DFT results

SrLaIr₂Ge₄ (010) in Amm2, No. 38, 11.0 Å thick film by DFT (r2SCAN) → density of states N(E) averaged over approximately EF ± 0.2 eV 0.563 states/eV per atom
Mg2YCu2Ge2 in R-3m, (11-20) surface, 8.4 Å film by DFT (LDA) → density of states N(E) averaged over approximately EF ± 0.2 eV 0.272 states/eV per atom
NbCu₂ (100) in I4/mmm, No. 139, 8.1 Å thick film by DFT (LDA) → density of states N(E) averaged over approximately EF ± 0.2 eV 0.787 states/eV per atom
SrPd₂Si₂, film with its surfaces parallel to the (100) planes, about 8 Å thick, with platinum in place of the outermost palladium by hybrid DFT (HSE06) → density of states N(E) averaged over approximately EF ± 0.2 eV 0.325 states/eV per atom
FeNi₆ (101̄1) in R3̄, No. 148, 12.3 Å thick film by hybrid DFT (HSE06) → density of states N(E) averaged over approximately EF ± 0.2 eV 0.169 states/eV per atom, spin polarisation near the Fermi level 22.13 %, highest spin moment of any atom 3.411 μB
Zr₃NbSe₈ in R3̄m, No. 166, 2D slab, 1-layer slab by DFT (LDA) → density of states N(E) averaged over approximately EF ± 0.2 eV 0.388 states/eV per atom
WIr (110) in P4/mmm, No. 123, 5.8 Å thick film by r2SCAN+SOC → density of states N(E) averaged over approximately EF ± 0.2 eV 0.920 states/eV per atom
TaWS₂Se₂ in Cm, No. 8, 2D slab, 2-layer by optB88-vdW → density of states N(E) averaged over approximately EF ± 0.2 eV 0.485 states/eV per atom
Nb₄GeC₂Sb in P6̄m2, No. 187 by BEEF-vdW → density of states N(E) averaged over approximately EF ± 0.2 eV 0.537 states/eV per atom
AuIn₈ (101) in I4/mmm, No. 139, 8.2 Å thick film by MS-B86bl (remark: doubtful) → density of states N(E) averaged over approximately EF ± 0.2 eV 0.352 states/eV per atom
Hf₃Se (110) in Cmcm, No. 63, 10.1 Å thick film by DFT (r2SCAN) → density of states N(E) averaged over approximately EF ± 0.2 eV 0.865 states/eV per atom
Y₂HfGa₂ (100) in P4/mbm, No. 127, 18.2 Å thick film by hybrid DFT (HSE06) → density of states N(E) averaged over approximately EF ± 0.2 eV 0.712 states/eV per atom
TaMoS4 in Pmma, sheet, 3 layers by DFT (LDA) → density of states N(E) averaged over approximately EF ± 0.2 eV 0.477 states/eV per atom
V₅W₄Cr (110) in P4/mmm, No. 123, 4.3 Å thick film by HSE12s → density of states N(E) averaged over approximately EF ± 0.2 eV 1.131 states/eV per atom
Y₃AuAl₃Si₂ (101̄0) in P6̄2m, No. 189, 6.0 Å thick film by r2SCAN+SOC → density of states N(E) averaged over approximately EF ± 0.2 eV 0.231 states/eV per atom
Sc₅Fe (100) in C2/m, No. 12, 15.3 Å thick film by MS-PBEl → density of states N(E) averaged over approximately EF ± 0.2 eV 1.101 states/eV per atom